Computed values

HSE12s gives a FePd3Ti4(110) slab in P4/mmm (film thickness 8.0 Å) a calculated energy band gap of 0.00 eV.
HSE06 gives the (100) surface of SrCoSi in P4/nmm (5.8 Å film) a calculated energy band gap of 0.00 eV.
HSE06 predicts that CsRb3Hg4 in P1 has a calculated energy band gap of 0.00 eV.
PBEsol gives an As4BeCdSn2(100) slab in I-4 (film thickness 14.5 Å) a calculated energy band gap of 0.75 eV.